PET-OMAD-S (machine-learned potential) gives Ru2Si2Zr (I4/mmm) a shear modulus (VRH average) of 76.62 GPa, a modulus of elasticity (Hill average) of 202.5 GPa, an elastic modulus C11 of 287.4 GPa, an elastic modulus C12 of 126.8 GPa, an elastic modulus C13 of 146.7 GPa and an elastic modulus C33 of 287.3 GPa.
MACE-MPA-0 (machine-learned potential) gives ordered Hf0.5Ti0.5PdNiAl (P-4m2) (1 + 1 superlattice) a shear modulus (VRH average) of 27.68 GPa, a modulus of elasticity (Hill average) of 78.11 GPa, a VRH Poisson's ratio of 0.411, a longitudinal sound velocity vl (polycrystalline) of 4.613 km s⁻¹, a polycrystalline shear wave velocity of 1.794 km s⁻¹ and a Debye temperature from elastic constants of 247.0 K.
MACE-MPA-0 (machine-learned potential) gives F6FeNa2Zn (Amm2) (2 + 2 superlattice) a shear modulus (VRH average) of 21.99 GPa, a modulus of elasticity (Hill average) of 58.20 GPa, a VRH Poisson's ratio of 0.323, a longitudinal sound velocity vl (polycrystalline) of 4.745 km s⁻¹, a polycrystalline shear wave velocity of 2.425 km s⁻¹ and a Debye temperature from elastic constants of 348.6 K.
PET-OMAD-S (machine-learned potential) gives ordered Ba0.5Sr0.5Pb2 (P21/m) (2 + 2 superlattice) (remark: doubtful: it relaxed to a cell whose proportions differ from the given one's by over 8%) a shear modulus (VRH average) of 12.42 GPa, a modulus of elasticity (Hill average) of 32.68 GPa, a VRH Poisson's ratio of 0.316, a longitudinal sound velocity vl (polycrystalline) of 2.359 km s⁻¹, a polycrystalline shear wave velocity of 1.224 km s⁻¹ and a Debye temperature from elastic constants of 124.5 K.
MACE-MPA-0 (machine-learned potential) gives Ni4CuAgPb2 (P21/m) (2 + 2 superlattice) (remark: doubtful) a shear modulus (VRH average) of 24.00 GPa, a modulus of elasticity (Hill average) of 66.74 GPa, a VRH Poisson's ratio of 0.390, a longitudinal sound velocity vl (polycrystalline) of 3.433 km s⁻¹, a polycrystalline shear wave velocity of 1.456 km s⁻¹ and a Debye temperature from elastic constants of 198.5 K.
PET-OMAD-S+D3(BJ) (machine-learned potential) predicts that Br4H2LuSc (P-6m2) (1 + 1 superlattice) has a shear modulus (VRH average) of 22.66 GPa, a modulus of elasticity (Hill average) of 55.99 GPa, a highest phonon frequency at q = 0 for the cell used in the calculation of 1245 cm-1 and a VRH Poisson's ratio of 0.235.
PET-OMat-S (machine-learned potential) predicts that Mg2Pd3Au3 (P21/m) (2 + 2 superlattice) has a shear modulus (VRH average) of 32.81 GPa, a modulus of elasticity (Hill average) of 89.87 GPa, a VRH Poisson's ratio of 0.370, a longitudinal sound velocity vl (polycrystalline) of 3.654 km s⁻¹, a polycrystalline shear wave velocity of 1.661 km s⁻¹ and a Debye temperature from elastic constants of 217.9 K.
PET-OMat-S (machine-learned potential) gives Co3Ga2Mn (Cmmm) a shear modulus (VRH average) of 74.87 GPa, a modulus of elasticity (Hill average) of 195.7 GPa, a VRH Poisson's ratio of 0.307, a longitudinal sound velocity vl (polycrystalline) of 5.573 km s⁻¹, a polycrystalline shear wave velocity of 2.941 km s⁻¹ and a Debye temperature from elastic constants of 429.1 K.
PET-OMAD-S (machine-learned potential) gives AgAlBrGaS3 (Pm) (2 + 2 superlattice) a shear modulus (VRH average) of 16.17 GPa, a modulus of elasticity (Hill average) of 41.90 GPa, a VRH Poisson's ratio of 0.295, a longitudinal sound velocity vl (polycrystalline) of 3.777 km s⁻¹, a polycrystalline shear wave velocity of 2.036 km s⁻¹ and a Debye temperature from elastic constants of 237.4 K.
r²SCAN predicts that Br2Cl2Li2Mn (Pmm2) (2 + 2 superlattice) has a shear modulus (VRH average) of 14.31 GPa, a modulus of elasticity (Hill average) of 35.86 GPa, a largest on-site spin moment of 4.566 μ_B, an atomic orbital magnetic moment (most magnetic element) of 0.003 μ_B, a VRH Poisson's ratio of 0.253 and a longitudinal sound velocity vl (polycrystalline) of 3.646 km s⁻¹.
MEAM (force field) gives Mn3Ni (P-6m2) a shear modulus (VRH average) of 46.72 GPa, a modulus of elasticity (Hill average) of 126.7 GPa, an elastic modulus C11 of 221.0 GPa, an elastic modulus C12 of 122.7 GPa, an elastic modulus C13 of 100.0 GPa and an elastic modulus C33 of 231.6 GPa.
r²SCAN gives AlN a shear modulus (VRH average) of 133.9 GPa, a modulus of elasticity (Hill average) of 331.5 GPa, an elastic modulus C11 of 412.3 GPa, an elastic modulus C12 of 139.8 GPa, an elastic modulus C13 of 103.2 GPa and an elastic modulus C33 of 381.7 GPa. Experimentally, AlN (P63mc) has a shear modulus of 130.8 GPa, a Young's modulus of 330 GPa (hexagonal), a C11 of 410 GPa, a C12 of 148.5 GPa (single crystal, ultrasonic pulse-echo), a C13 of 99 GPa (wurtzite, 298 K) and a C33 of 395 GPa (wurtzite).